First-principles data

[GGA-PBEsol] ZrMoP (space group P4/nmm): electron-phonon-coupling-weighted log-average phonon energy = 15.1 meV, intrinsic London penetration depth = 54 nm, coherence length ξ of the defect-free superconductor = 188 nm, superconducting gap variation over the Fermi surface = 76 %, twice the first moment of the Eliashberg function α²F(ω) = 236 meV²
[r²SCAN] Sc₂ZnS (space group R3̄m, rhombohedral), spin-orbit: if heavy: electron-phonon-coupling-weighted log-average phonon energy = 11.2 meV, London magnetic penetration depth of the defect-free crystal (r2SCAN plus any SOC correction) = 65 nm, ξ_clean (r²SCAN, incl. spin-orbit coupling correction, if any) = 997 nm, λ⟨ω²⟩ (r2SCAN, with any SOC correction) = 167 meV²
[GGA-PBEsol] La₂Pt₃Si (space group Pmm2, orthorhombic): electron-phonon-coupling-weighted log-average phonon energy = 8.5 meV, intrinsic London penetration depth = 71 nm, coherence length ξ of the defect-free superconductor = 247 nm, superconducting gap variation over the Fermi surface = 100 %, twice the first moment of the Eliashberg function α²F(ω) = 99 meV²
[r²SCAN] Nb₂CuSi₂ (space group P4/mbm, tetragonal), spin-orbit: if heavy: electron-phonon-coupling-weighted log-average phonon energy = 12.7 meV, London magnetic penetration depth of the defect-free crystal (r2SCAN plus any SOC correction) = 73 nm, ξ_clean (r²SCAN, incl. spin-orbit coupling correction, if any) = 18 nm, r2SCAN pairing gap variation over the Fermi surface, with spin-orbit correction if any = 54 %, λ⟨ω²⟩ (r2SCAN, with any SOC correction) = 447 meV²
[GGA-PBEsol] Ir₃S₈ (space group R3̄, rhombohedral): electron-phonon-coupling-weighted log-average phonon energy = 20.7 meV, intrinsic London penetration depth = 140 nm, coherence length ξ of the defect-free superconductor = 71 nm, superconducting gap variation over the Fermi surface = 72 %, twice the first moment of the Eliashberg function α²F(ω) = 396 meV²
[GGA-PBEsol] Sc4Se3S (space group Cmmm): electron-phonon-coupling-weighted log-average phonon energy = 17.1 meV, intrinsic London penetration depth = 63 nm, coherence length ξ of the defect-free superconductor = 501 nm, superconducting gap variation over the Fermi surface = 75 %, twice the first moment of the Eliashberg function α²F(ω) = 191 meV²